Simulation summary

* clean ruthenium (0001) surface, reaction [C2H3O2]* + Hf(NO3)4 → NO3* + [C2H3O2]Hf(NO3)3* at a full inhibitor layer of acetic acid (bound by AcOH → C2H3O2* + ½ H2; 7.6 per nm²), A = 1.57 nm² per cell: rev-vdW-DF2//r2SCAN+rVV10 (remark: not checked against measurements; an inhibitor lifts off the surface, over an unknown barrier; an unconfirmed saddle) ETS relative to the separated reactants -0.06 eV